Computed values

- GaAlInB5N8 [Pm]: DFT (PBEsol) mean clamped-ion dielectric constant 5.585, long-wavelength refractive index n∞ averaged over polarisation directions 2.363
- Sc4AlInN6 [C2/m]: DFT (PBEsol) mean clamped-ion dielectric constant 9.200, long-wavelength refractive index n∞ averaged over polarisation directions 3.033
- rock-salt AgCl [Fm-3m]: DFT (PBE) mean clamped-ion dielectric constant 4.947, long-wavelength refractive index n∞ averaged over polarisation directions 2.224, linear birefringence (e-ray index minus o-ray index) 0.000; vs experiment: electronic permittivity 4 (square of refractive index), refractive index 2.096 (chlorargyrite, at 486 nm)
- thortveitite-type Y2Si2O7: DFT (PBEsol) mean clamped-ion dielectric constant 3.278, long-wavelength refractive index n∞ averaged over polarisation directions 1.810; vs experiment: Y2Si2O7 (phase not stated): refractive index 1.744 (at 589 nm, greatest principal value)
- Cs2PdF6 [Fm-3m]: DFT (LDA) mean clamped-ion dielectric constant 2.399, long-wavelength refractive index n∞ averaged over polarisation directions 1.549, linear birefringence (e-ray index minus o-ray index) 0.000
- GaSc3B2N6 [Cm]: DFT (PBE) mean clamped-ion dielectric constant 7.083, long-wavelength refractive index n∞ averaged over polarisation directions 2.661
- ZrSn3S8 [R-3m]: DFT (PBEsol) (remark: doubtful) mean clamped-ion dielectric constant 8.859, long-wavelength refractive index n∞ averaged over polarisation directions 2.976
- MgZn3Se4 [P-43m]: DFT (PBE) mean clamped-ion dielectric constant 6.552, long-wavelength refractive index n∞ averaged over polarisation directions 2.560, linear birefringence (e-ray index minus o-ray index) 0.000
- Zn2SnSiO6 [R3]: DFT (PBEsol) mean clamped-ion dielectric constant 4.306, long-wavelength refractive index n∞ averaged over polarisation directions 2.075, linear birefringence (e-ray index minus o-ray index) -0.076
- ZnCd2S3 [Cmc21]: DFT (PBE) mean clamped-ion dielectric constant 6.045, long-wavelength refractive index n∞ averaged over polarisation directions 2.459
- zinc-blende ZnTe: DFT (PBEsol) (remark: doubtful) mean clamped-ion dielectric constant 9.129; vs experiment: electronic permittivity 7.28 (300 K)
- SnGe2N4 [I-42d]: DFT (r2SCAN) mean clamped-ion dielectric constant 5.840, long-wavelength refractive index n∞ averaged over polarisation directions 2.417